Calculated properties

We ran r2SCAN meta-GGA on Sm₂Sb₃Te (space group P4mm) and found that its cell volume per atom is 29 A^3/atom.
We ran r2SCAN+U on Ba4FeO5 (space group P-4m2) and found that its cell volume per atom is 19 A^3/atom.
When Ti₂Ge₃O₁₀ (space group Cm) is calculated with DFT (PBEsol), the cell volume per atom is 10 A^3/atom.
We ran r2SCAN+U on Ag₅Mn₄O₁₀ (space group P1) and found that its cell volume per atom is 12 A^3/atom.